DFT results

1. clean Si(100)-p(2×2) asymmetric-dimer surface after addition of 10.2 Cl/nm², one impact of a neutral 25 eV Xe atom, straight down the normal, aimed 1.55 Å off the Cl atom sitting 0.7 Å below the top and 1.81 Å off the Cl atom sitting 1.9 Å below the top, slab at 0 K, at the point of strongest force on the projectile: RPBE on r²SCAN geometries (remark: not checked against measurements; one trajectory, not a mean) potential energy relative to the slab at rest and the projectile at infinity 4.86 eV
2. elementary step Al(CH3)3* + Ti(CH3)Cl3* → Al(CH3)3Cl* + Ti(CH3)Cl2* on Al-terminated Al3Ti(110): optB88-vdW//rev-vdW-DF2 (remark: the same calculation in rev-vdW-DF2 missed its lab check; the program warned about an electronic state; only an estimate, as no saddle converged; further bonds break past the saddle) activation energy relative to the separately adsorbed reactants 1.33 eV
3. hafnon (HfSiO4), phosphorus–aluminum defect pair (P_Si–Al_Si), charge +1, spin 1/2, about Cs symmetry, nucleus: Hf with 8 O at 2.10 to 2.33 Å, 2.33 Å from the atom with the most spin: HSE06 hybrid DFT (remark: the isotropic part lacks core polarization) ¹⁷⁷Hf A-tensor eigenvalue of smallest magnitude -10.1 MHz, intermediate-magnitude principal value of the ¹⁷⁷Hf hyperfine tensor -10.4 MHz, ¹⁷⁷Hf principal hyperfine coupling constant (largest in magnitude) -11.8 MHz
4. anatase TiO2 with 1 O replaced by S in a supercell of 16 formula units, SG P1, stress = 0: DD-PBE0 on r²SCAN+rVV10 geometries (remark: not checked against measurements; functionals give different space groups) theoretical VBM–CBM gap 2.74 eV